Calculations on Ar2AgVF6 (Fm-3m) with r²SCAN yield a volume of 16 Å³ per atom.

Calculations on Ba2Tb2(CN2)5 (Cmcm) with HSE (remark: 4f levels left out) yield a calculated band gap of 4.1 eV.

Calculations on ScHf2V3Al3 (R-3m) with r²SCAN yield a density of 6.77 g/cm³, a cohesive energy of 4.89 eV/atom and a states at Fermi level of 0.74 per eV per atom.

Calculations on Zr2NiAs2 (P63/mmc) with r²SCAN yield a density of 7.41 g/cm³, an energy above competing phases of -32 meV/atom, a cohesive energy of 5.50 eV/atom and a states at Fermi level of 0.16 per eV per atom.

With r²SCAN, we obtain for Cs3LiGe4 (Cmcm) a net magnetic moment of 0.0 μB per atom.

With r²SCAN, we obtain for NbReB (Pmma) a density of 12.81 g/cm³, an energy above competing phases of 21 meV/atom, a cohesive energy of 7.31 eV/atom and a states at Fermi level of 0.38 per eV per atom.

Calculations on RbPmF4 (P4/mmm) with r²SCAN yield a volume of 17 Å³ per atom.

With r²SCAN, we obtain for SmPd2Sb2 (P4/nmm) a volume of 22 Å³ per atom.

With r²SCAN+U, we obtain for MnO(OH) (C2/c) (remark: the magnetic order is undecided) a largest atomic moment of 3.41 μB, a magnetisation of 1.17 T and a lead of parallel spins over the best other order of 0.1 meV per magnetic atom.

With r²SCAN+rVV10, we obtain for CsLuZnO3 (Cmcm) a formation energy of -2.5 eV per atom.

Calculations on MgS (Pm-3n) with r²SCAN yield a density of 1.68 g/cm³ and a cohesive energy of 3.88 eV/atom. Measurements on MgS (Fm-3m) find a cohesive energy of 185 kcal/mol (six-coordinate structure). Measurements on MgS (cubic, Fm-3m) find a density of 2.68 g/cm³ (298 K).

With GGA-PBE, we obtain for V5Ni4P4 (I4/m) a formation energy of -0.8 eV per atom.